* fluorinated monoclinic HfO2(-111), with 18.3 F per nm², surface Hf atom (bonded to 4 F and 4 O; 2.2 Å below the adsorbate-free surface's top heavy atom) beside intact adsorbed Mo(CO)6, coverage 0.76 per nm²: HSE06 ΔSCF on r2SCAN+rVV10 geometries (remark: its lab check passed, but had no case like this; the surface is metastable, as it has a lower form; its calibration, in a metal, may not carry over; a bond of the surface opens; less sure, as electrons probably drifted into a level that the hole pulls down; less sure for a transition metal in a compound) Hf 4f7/2 core-electron binding energy (CEBE) from the adsorbate-free substrate's vacuum level on a scale anchored to one measured line 24.88 eV